| Formula | Method | Formation energy with the atom's chemical potential taken in crystalline Si [eV] |
|---|---|---|
| Si hopping along Si⁰-Si²⁺-O at a Si(001)/SiO2 interface, model A (entry 35: Si-Si 2.37 Å, Si-O-Si 142°) | DFT-HSE06 | 4.21 |